Computed values

A freestanding sheet of lead selenide (PbSe) was studied in DFT (PBEsol), where its lowest q = 0 optical phonon frequency ν$_{opt}$ (minus sign if imaginary) equals 140.0 1/cm.

Within MACE-MPA-0 (machine-learned potential), Sr2PbSnO6 (Fm-3m) is found to have a VRH shear modulus G of 39.15 GPa, a Young's modulus (Voigt–Reuss–Hill average) of 106.7 GPa, an elastic constant C$_{11}$ of 250.9 GPa, an elastic constant C$_{12}$ of 68.37 GPa, an elastic constant C$_{44}$ of 20.38 GPa and a Hill-averaged Poisson ratio of 0.362.

Within rigid-ion Morse (force field), ordered Mg$_{0.5}$Zn$_{0.5}$O (No. 156) is found to have a relative energy E$_{rel}$ (reference: C2/m structure) of 95.27 meV atom⁻¹.

Within DFT (PBE), Al1 B1 N2 (No. 8) (-0.5% biaxial strain parallel to (001)) (remark: doubtful) is found to have an orientationally averaged effective hole mass (harmonic average) of 0.948 m0.

Within r2SCAN meta-GGA, ordered CdSe$_{0.5}$Te$_{0.5}$ (No. 31) (+2.25% [001]/[100] shear strain) is found to have a mean nearest-neighbour (NN) spacing of 2.702 Å, a shortest Te–X distance (X in the first shell) of 2.809 Å and a longest center-to-vertex distance in the Te coordination polyhedron of 2.835 Å.

Within HSE06 hybrid DFT, ordered Si$_{0.5}$Ge$_{2.5}$N$_4$ (No. 9) is found to have a calculated smallest valence-to-conduction band gap at the same k-point of 4.322 eV.

Re1 S3 Te1 W1 (No. 156) was studied in SCAN, where its magnetic moment equals 0.09 Bohr magnetons per atom.

ordered W$_{0.5}$Mo$_{0.5}$O$_3$ (No. 4) (ε$_{biax}$ = +2.4% in the (001) plane, all other strains zero) was studied in PBE0@PBE, where its calculated electronic band gap equals 3.40 eV.